Simulation summary

| crystal | symmetry | system | method | remark | result |
|---|---|---|---|---|---|
| pentatitanium trisilicide (Ti5Si3) | P63/mcm, no. 193 | 0.2 at.% excess Ti | PBEsol + dilute-defect thermodynamics | the same calculation in r2SCAN missed its lab check on diffusion in compounds | in-plane (⟂ c) effective diffusion activation energy at 300 °C, Ti vacancy mechanism, including formation and migration terms 6.44 eV; in-plane (⟂ c) effective diffusion activation energy at 300 °C, divacancy mechanism, including formation and migration terms 5.93 eV |
| titanium disilicide (TiSi2) | Cmcm, no. 63 | 0.2 at.% excess Ti | PBEsol + dilute-defect thermodynamics | the same calculation in r2SCAN missed its lab check on diffusion in compounds; a lower path may exist | c-axis effective activation energy for diffusion mediated by Ti vacancies at 300 °C, E_f + E_m 6.66 eV; Q_eff for c-axis diffusion via divacancies at 300 °C, E_f + E_m 5.13 eV; E_a,eff for Ti_i-mediated diffusion along [001] at 300 °C (formation + migration) 5.52 eV |
| Al2Ti | Cmmm, no. 65 | 0.2 at.% excess Al, with the a axis shorter than b | RPBE + dilute-defect thermodynamics | the same calculation in r2SCAN missed its lab check on diffusion in compounds; a lower path may exist | c-axis effective activation energy for diffusion mediated by Ti vacancies at 300 °C, E_f + E_m 3.53 eV; Q_eff for c-axis diffusion via divacancies at 300 °C, E_f + E_m 3.96 eV |